DFT results

Formula  Symmetry  System  Method  Remark  Result
anatase (titania)  -  Cr dopant on a Ti site, charge 0, spin 1, about C2v symmetry, nucleus: Ti with 6 O at 1.86 to 2.04 Å, 3.02 Å from the atom with the most spin, mean of 2 alike  hybrid DFT (HSE06)  not checked against measurements  ⁴⁷Ti quadrupolar coupling constant 10.2 MHz; η 0.00
4H-silicon carbide  -  O–Ti defect pair (Oᵢ–Ti_Si), 4H polytype, charge -1, spin 1/2, on the quasi-cubic site of Si, about Cs symmetry, nucleus: Ti with 1 O at 1.95 Å and 4 C at 2.03 to 2.08 Å, part of the defect and with the most spin  DD-PBE0 on HSE06 geometries  not checked against measurements; this charge is never the stable one; sensitive to the k-mesh  ⁴⁷Ti quadrupolar coupling constant 37.8 MHz
hafnon (hafnium orthosilicate)  -  Ti–P defect pair (Ti_Hf–P_Si), charge -1, spin 1, about Cs symmetry, nucleus: Ti with 7 O at 2.13 to 2.46 Å, part of the defect and with the most spin  DD-PBE0 on HSE06 geometries  not checked against measurements; the sign means little, as η is near 1  ⁴⁷Ti quadrupolar coupling constant -49.6 MHz
monoclinic zirconium oxide  P2₁/c, no. 14  Ti–Sc defect pair (Ti_Zr–Sc_Zr), charge 0, spin 1/2, about C1 symmetry, nucleus: Ti with 7 O at 1.81 to 2.44 Å, part of the defect, 4.21 Å from the atom with the most spin  DD-PBE0 on HSE06 geometries  not checked against measurements; a lower, rearranged state exists  ⁴⁷Ti quadrupolar coupling constant 20.3 MHz